Q: What does r²SCAN give for Ca3YSn12 (space group P4/mmm)?
A: The 450 nm reflectance is 76 %, the 550 nm reflectance is 82 %, the 633 nm reflectance is 82 % and the 650 nm reflectance is 82 %.

Q: What does r²SCAN give for ZrRu4Al3 (space group P4/mmm)?
A: The average volume per atom is 14.3 Å3/atom.